Simulation summary

When the gas-phase abstraction Al(C2H5)3 + CF3 → Al(C2H4)(C2H5)2 + CHF3 is calculated with transition-state theory with Eckart tunneling on PW6B95-D3(BJ)//ωB97X-D3(BJ), the log10 of the bimolecular rate constant in cm³/(molecule·s) at 100 °C (high-pressure limit) is -15.9, the log10 of the bimolecular rate constant in cm³/(molecule·s) at 200 °C (high-pressure limit) is -15.7, the log10 of the bimolecular rate constant in cm³/(molecule·s) at 300 °C (high-pressure limit) is -15.5 and the log10 of the bimolecular rate constant in cm³/(molecule·s) at 400 °C (high-pressure limit) is -15.3. We ran transition-state theory with Eckart tunneling on ωB97M-V//ωB97X-D3(BJ) on SiCl(CH3)3 + GeH2 → CH3Si(CH3)2GeH2Cl (insertion, gas phase) (remark: this method missed its lab check on rates; may be far slower at low pressure) and found that its log10 of the bimolecular rate constant in cm³/(molecule·s) at 100 °C (high-pressure limit) is -18.0, its log10 of the bimolecular rate constant in cm³/(molecule·s) at 200 °C (high-pressure limit) is -17.2, its log10 of the bimolecular rate constant in cm³/(molecule·s) at 300 °C (high-pressure limit) is -16.6 and its log10 of the bimolecular rate constant in cm³/(molecule·s) at 400 °C (high-pressure limit) is -16.2. When the gas-phase protolysis Ta(CH3)2(OH)Cl2 + H2O → Ta(CH3)(OH)2Cl2 + CH4 is calculated with transition-state theory with Eckart tunneling on r2SCAN-D4//ωB97X-D3(BJ) (remark: the same calculation in ωB97M-V missed its lab check on rates), the log10 of the bimolecular rate constant in cm³/(molecule·s) at 100 °C (high-pressure limit) is -16.5, the log10 of the bimolecular rate constant in cm³/(molecule·s) at 200 °C (high-pressure limit) is -16.0, the log10 of the bimolecular rate constant in cm³/(molecule·s) at 300 °C (high-pressure limit) is -15.6 and the log10 of the bimolecular rate constant in cm³/(molecule·s) at 400 °C (high-pressure limit) is -15.3. We ran transition-state theory with Eckart tunneling on r2SCAN-D4//ωB97X-D3(BJ) on the gas-phase oxidative addition Rh(acac)(cod) + CH4 → RhH(acac)(CH3)(cod) (acac: acetylacetonate, cod: 1,5-cyclooctadiene) (remark: the same calculation in ωB97M-V missed its lab check on rates; may be far slower at low pressure) and found that its log10 of the bimolecular rate constant in cm³/(molecule·s) at 100 °C (high-pressure limit) is -32.9, its log10 of the bimolecular rate constant in cm³/(molecule·s) at 200 °C (high-pressure limit) is -28.7, its log10 of the bimolecular rate constant in cm³/(molecule·s) at 300 °C (high-pressure limit) is -25.9 and its log10 of the bimolecular rate constant in cm³/(molecule·s) at 400 °C (high-pressure limit) is -23.8. We ran transition-state theory with Eckart tunneling on PW6B95-D3(BJ)//ωB97X-D3(BJ) on the gas-phase oxidative addition WCp2 + SiH2Cl2 → WH(SiHCl2)Cp2 (remark: the same calculation in ωB97M-V missed its lab check on rates; part of the path wasn't followed, so the barrier may be higher; needs a change of spin, so may be far slower; overstated, as the saddle lies below the reactants; may be far slower at low pressure; strong spin-orbit coupling is left out) and found that its triplet-channel log₁₀[k_∞(100 °C)/(cm³ molecule⁻¹ s⁻¹)] is -13.4, its triplet-channel log₁₀[k_∞(200 °C)/(cm³ molecule⁻¹ s⁻¹)] is -13.7, its triplet-channel log₁₀[k_∞(300 °C)/(cm³ molecule⁻¹ s⁻¹)] is -13.9 and its triplet-channel log₁₀[k_∞(400 °C)/(cm³ molecule⁻¹ s⁻¹)] is -14.0. When the gas-phase protolysis Zr(N(CH3)2)4 + N2H4 → Zr(N(CH3)2)3(NH2NH) + HN(CH3)2 is calculated with transition-state theory with Eckart tunneling on ωB97M-V//ωB97X-D3(BJ) (remark: this method missed its lab check on rates; overstated, as the saddle lies below the reactants), the log10 of the bimolecular rate constant in cm³/(molecule·s) at 100 °C (high-pressure limit) is -13.7, the log10 of the bimolecular rate constant in cm³/(molecule·s) at 200 °C (high-pressure limit) is -14.0, the log10 of the bimolecular rate constant in cm³/(molecule·s) at 300 °C (high-pressure limit) is -14.2 and the log10 of the bimolecular rate constant in cm³/(molecule·s) at 400 °C (high-pressure limit) is -14.2. When the gas-phase reaction Hf(MeCp)2(CH3)2 + SiH(NH2)3 → HfH(MeCp)(CH3)2 + Si(NH2)3(cyclo[C(CH3)CHCHCHCH]) (second reactant: a molecular model of a hydride on nitride; surface modeled: silicon nitride) is calculated with transition-state theory with Eckart tunneling on r2SCAN-D4//ωB97X-D3(BJ) (remark: not checked against measurements; another of the model's groups binds in the highest saddle, which may lie too low), the log10 of the bimolecular rate constant in cm³/(molecule·s) at 100 °C (high-pressure limit) is -38.5, the log10 of the bimolecular rate constant in cm³/(molecule·s) at 200 °C (high-pressure limit) is -34.0, the log10 of the bimolecular rate constant in cm³/(molecule·s) at 300 °C (high-pressure limit) is -31.0 and the log10 of the bimolecular rate constant in cm³/(molecule·s) at 400 °C (high-pressure limit) is -28.9. We ran transition-state theory with Eckart tunneling on PW6B95-D3(BJ)//ωB97X-D3(BJ) on the gas-phase abstraction Rh(EtCp)(cod) + CH3 → Rh(cyclo[C(CH2CH2)CHCHCHCH])(cod) + CH4 (cod: 1,5-cyclooctadiene) (remark: not checked against measurements) and found that its log10 of the bimolecular rate constant in cm³/(molecule·s) at 100 °C (high-pressure limit) is -19.0, its log10 of the bimolecular rate constant in cm³/(molecule·s) at 200 °C (high-pressure limit) is -18.1, its log10 of the bimolecular rate constant in cm³/(molecule·s) at 300 °C (high-pressure limit) is -17.3 and its log10 of the bimolecular rate constant in cm³/(molecule·s) at 400 °C (high-pressure limit) is -16.7. When the protonolysis reaction Al(C2H5)3 + CH3C(O)OH → Al(CH3C(O)O)(C2H5)2 + C2H6 in the gas phase is calculated with transition-state theory with Eckart tunneling on PW6B95-D3(BJ)//ωB97X-D3(BJ) (remark: the same calculation in ωB97M-V missed its lab check on rates; in ωB97M-V at 300 °C it's limited by collisions, so only an upper bound; overstated, as the saddle lies below the reactants), the log10 of the bimolecular rate constant in cm³/(molecule·s) at 100 °C (high-pressure limit) is -9.5, the log10 of the bimolecular rate constant in cm³/(molecule·s) at 200 °C (high-pressure limit) is -9.4, the log10 of the bimolecular rate constant in cm³/(molecule·s) at 300 °C (high-pressure limit) is -9.4 and the log10 of the bimolecular rate constant in cm³/(molecule·s) at 400 °C (high-pressure limit) is -9.5. When the gas-phase silylation VCl4 + SiH2Cl2 → V(SiHCl2)Cl3 + HCl is calculated with transition-state theory with Eckart tunneling on PW6B95-D3(BJ)//ωB97X-D3(BJ) (remark: not checked against measurements; spin-contaminated), the log10 of the bimolecular rate constant in cm³/(molecule·s) at 100 °C (high-pressure limit) is -35.2, the log10 of the bimolecular rate constant in cm³/(molecule·s) at 200 °C (high-pressure limit) is -30.7, the log10 of the bimolecular rate constant in cm³/(molecule·s) at 300 °C (high-pressure limit) is -27.8 and the log10 of the bimolecular rate constant in cm³/(molecule·s) at 400 °C (high-pressure limit) is -25.7. We ran transition-state theory with Eckart tunneling on ωB97M-V//ωB97X-D3(BJ) on gas-phase SiH2Cl2 activation by IrCl(CO)3 through oxidative addition to yield IrH(SiHCl2)Cl(CO)3 (remark: this method missed its lab check on rates; may be far slower at low pressure) and found that its log10 of the bimolecular rate constant in cm³/(molecule·s) at 100 °C (high-pressure limit) is -17.7, its log10 of the bimolecular rate constant in cm³/(molecule·s) at 200 °C (high-pressure limit) is -17.2, its log10 of the bimolecular rate constant in cm³/(molecule·s) at 300 °C (high-pressure limit) is -16.8 and its log10 of the bimolecular rate constant in cm³/(molecule·s) at 400 °C (high-pressure limit) is -16.6. We ran transition-state theory with Eckart tunneling on PBE0-D3(BJ)//ωB97X-D3(BJ) on the gas-phase abstraction Sn(CH3)4 + Cl → Sn(CH2)(CH3)3 + HCl and found that its log10 of the bimolecular rate constant in cm³/(molecule·s) at 100 °C (high-pressure limit) is -9.4, its log10 of the bimolecular rate constant in cm³/(molecule·s) at 200 °C (high-pressure limit) is -9.3, its log10 of the bimolecular rate constant in cm³/(molecule·s) at 300 °C (high-pressure limit) is -9.3 and its log10 of the bimolecular rate constant in cm³/(molecule·s) at 400 °C (high-pressure limit) is -9.3. When gas-phase CH4 activation by IrCl3 through oxidative addition to yield IrH(CH3)Cl3 is calculated with transition-state theory with Eckart tunneling on CCSD(T)//ωB97X-D3(BJ) (remark: the same calculation in ωB97M-V missed its lab check on rates; part of the path wasn't followed, so the barrier may be higher; needs a change of spin, so may be far slower; may be far slower at low pressure; strong spin-orbit coupling is left out; its basis overbinds saddles with such heavy atoms, so the barrier is probably too low), the triplet-channel log₁₀[k_∞(100 °C)/(cm³ molecule⁻¹ s⁻¹)] is -17.3, the triplet-channel log₁₀[k_∞(200 °C)/(cm³ molecule⁻¹ s⁻¹)] is -16.3, the triplet-channel log₁₀[k_∞(300 °C)/(cm³ molecule⁻¹ s⁻¹)] is -15.6 and the triplet-channel log₁₀[k_∞(400 °C)/(cm³ molecule⁻¹ s⁻¹)] is -15.1. When gas-phase SiHCl3 activation by Pt(CH2CHCH2)2 through oxidative addition to yield PtH(CH2CHCH2)2(SiCl3) is calculated with transition-state theory with Eckart tunneling on ωB97M-V//ωB97X-D3(BJ) (remark: this method missed its lab check on rates; may be far slower at low pressure), the log10 of the bimolecular rate constant in cm³/(molecule·s) at 100 °C (high-pressure limit) is -19.6, the log10 of the bimolecular rate constant in cm³/(molecule·s) at 200 °C (high-pressure limit) is -18.7, the log10 of the bimolecular rate constant in cm³/(molecule·s) at 300 °C (high-pressure limit) is -18.1 and the log10 of the bimolecular rate constant in cm³/(molecule·s) at 400 °C (high-pressure limit) is -17.6. We ran transition-state theory with Eckart tunneling on ωB97M-V//ωB97X-D3(BJ) on the gas-phase ligand exchange MoCp2Cl2 + Al(CH3)3 → Mo(CH3)Cp2Cl + Al(CH3)2Cl (remark: not checked against measurements; spin-contaminated; a far lower saddle may exist; another path may be far faster) and found that its log10 of the bimolecular rate constant in cm³/(molecule·s) at 100 °C (high-pressure limit) is -19.4, its log10 of the bimolecular rate constant in cm³/(molecule·s) at 200 °C (high-pressure limit) is -18.6, its log10 of the bimolecular rate constant in cm³/(molecule·s) at 300 °C (high-pressure limit) is -18.0 and its log10 of the bimolecular rate constant in cm³/(molecule·s) at 400 °C (high-pressure limit) is -17.6. We ran transition-state theory with Eckart tunneling on CCSD(T)//ωB97X-D3(BJ) on the homogeneous gas-phase protolytic reaction between Ga(CH3)3 and CH3CH2OH producing Ga(CH3CH2O)(CH3)2 and CH4 (remark: the same calculation in ωB97M-V missed its lab check on rates; its basis overbinds saddles with such heavy atoms, so the barrier is probably too low) and found that its log10 of the bimolecular rate constant in cm³/(molecule·s) at 100 °C (high-pressure limit) is -18.8, its log10 of the bimolecular rate constant in cm³/(molecule·s) at 200 °C (high-pressure limit) is -18.0, its log10 of the bimolecular rate constant in cm³/(molecule·s) at 300 °C (high-pressure limit) is -17.4 and its log10 of the bimolecular rate constant in cm³/(molecule·s) at 400 °C (high-pressure limit) is -16.9.